Simulation summary

[SCAN] AlZnMg₆ (C2/m, monoclinic), tin atom occupying a zinc lattice site, 1 of 4 replaced: electronic DOS in a window of about ±0.4 eV centered on the Fermi energy = 0.373 states/eV per atom
[r2SCAN+D3(BJ)] Sc₂SeS (R3m, rhombohedral), neutral interstitial carbon atom, 52-site supercell (remark: doubtful: the average over energy may be far from the value at the Fermi level itself, and can even change the other way): electronic DOS in a window of about ±0.4 eV centered on the Fermi energy = 0.305 states/eV per atom
[r2SCAN] Ga₂In₆Sr (P4/mmm, tetragonal): electronic DOS in a window of about ±0.4 eV centered on the Fermi energy = 0.410 states/eV per atom
[AM05] Y-124 (Cmmm, orthorhombic), lithium atom occupying a copper lattice site (site 1 of 2), 25% Li doping: electronic DOS in a window of about ±0.4 eV centered on the Fermi energy = 0.614 states/eV per atom